DFT results

stannite Cu2HgSnS4, tin-on-copper antisite defect
functional: r2SCAN with HSE06 band edges
remark: further charges may be stable
triple donor level (+3/+2) above Ev: 0.33 eV
triple donor level (+3/+2) below Ec: 0.36 eV
double donor level (+2/+1) above Ev: 0.35 eV
double donor level (+2/+1) below Ec: 0.34 eV
donor level (+1/0) above Ev: 0.69 eV
donor level (+1/0) below Ec: 0.00 eV

RbPt2S3 [R-3m, no. 166], oxygen dopant on a sulfur site
functional: r2SCAN with HSE06 band edges
acceptor level (0/-1) above Ev: 2.13 eV
acceptor level (0/-1) below Ec: 0.04 eV

AgCuCdSiSe4 [I-4], (001) surface, ending in Cu (out of AgCu) over 2 Se, from the bulk band edges
functional: r2SCAN
valence band maximum below the vacuum level: 5.04 eV

Cu2RuO5 (001) [C2/m, no. 12], O termination above Ru
functional: r2SCAN
scalar surface stress ½ Tr f (positive if tensile): -0.8 N/m

Ag2P2O7 (110) [C2/m, no. 12], 2 O termination above Ag, from the bulk band edges
functional: r2SCAN
valence band maximum below the vacuum level: 6.78 eV

Zn2GaPN4 (001) [I-4, no. 82], a half-occupied layer of N termination above ZnGa
functional: r2SCAN
vacuum work function: 4.49 eV

Dy2ZrS5 (100) [Pnma, no. 62], a half-occupied layer of Zr2S2 termination above 2 S
functional: r2SCAN
specific surface energy: 1.04 J/m²

CsRh5S8 [C2/m, no. 12], Cs_Rh–Rh_Cs double antisite, charge: 0
functional: r2SCAN
remark: ends as another defect, in which an exchanged atom lies far from the site that it was given
energy required to interchange two atoms on nearby lattice sites: 6.07 eV

scheelite-type CaSeO4, sulfur dopant on an oxygen site, in equilibrium with the host's decomposition products
functional: r2SCAN with HSE06 band edges
defect formation energy with EF halfway between the VBM and CBM: 7.54 eV

Y2Pt2In (100) [P4/mbm, no. 127], a half-occupied layer of In termination above Pt
functional: r2SCAN
vacuum work function: 3.90 eV

BiInSe3 [Pnma, no. 62]
functional: r2SCAN+rVV10
cell volume per atom: 27.4 Å3/atom

B33 ZrPd (021), Pd termination above Zr
functional: r2SCAN
specific surface energy: 2.14 J/m²

ZrCoBi (111) [F-43m, no. 216], Zr termination above Co
functional: r2SCAN
vacuum work function: 3.36 eV

MoAs2 (10-1) [C2/m, no. 12], As termination above As and Mo
functional: r2SCAN
scalar surface stress ½ Tr f (positive if tensile): 2.2 N/m

YAP (YAlO3), aluminum vacancy
functional: r2SCAN with HSE06 band edges
300 K emission peak width (FWHM) for capture of a CBM electron by the -2 charge state: 0.67 eV

K2NaFeO3 [Cmme], (101) surface, ending in KFe over 2 O
functional: r2SCAN+U
specific surface energy: 0.67 J/m²